We ran vdW-DF2 on Cu2PbO2 [C2/c] (remark: doubtful) and found that its hole effective mass m_h* harmonically averaged over directions is 1.712 m_0.
When Zn4S3Se [P3m1] (+2% uniaxial strain along [11-20]) is calculated with PBE, the hole effective mass m_h* harmonically averaged over directions is 0.382 m_0.
When SrTiO3 [P4mm] is calculated with LDA (remark: doubtful), the hole effective mass m_h* harmonically averaged over directions is 1.092 m_0.
We ran LDA on a sheet of Bi6SSe4Te4 and found that its hole effective mass m_h* harmonically averaged over directions is 0.672 m_0.
We ran LDA on BaCaF2Cl2 [R-3m] (remark: doubtful) and found that its hole effective mass m_h* harmonically averaged over directions is 4.059 m_0.
When Sn3SiO8 [C2/m] (-0.5% biaxial strain in the (001) plane) is calculated with r2SCAN, the hole effective mass m_h* harmonically averaged over directions is 1.519 m_0, the energy difference ΔE with respect to the unstrained lattice is 0.651 meV/atom and the average in-plane normal stress (+ tensile, − compressive) is -1.694 GPa.
When Ba2ZrTiO6 [P4/mmm] (at 2 GPa) is calculated with r2SCAN (remark: doubtful), the hole effective mass m_h* harmonically averaged over directions is 1.189 m_0.
We ran GLLB-SC on a sheet of CdI2 (+1% biaxial strain in its plane) and found that its hole effective mass m_h* harmonically averaged over directions is 0.675 m_0.
We ran PBE on AlGa3N4 [Pc] and found that its hole effective mass m_h* harmonically averaged over directions is 0.491 m_0.
We ran LAK on copper thiophosphate [Pmn21] (remark: doubtful) and found that its hole effective mass m_h* harmonically averaged over directions is 0.749 m_0.
We ran GLLB-SC on Si2GeO6 [C222] (+1% biaxial strain in the (001) plane) (remark: doubtful) and found that its hole effective mass m_h* harmonically averaged over directions is 3.430 m_0.
We ran PBEsol on Rb3ScCl6 [Fm-3m] (remark: doubtful) and found that its hole effective mass m_h* harmonically averaged over directions is 2.545 m_0.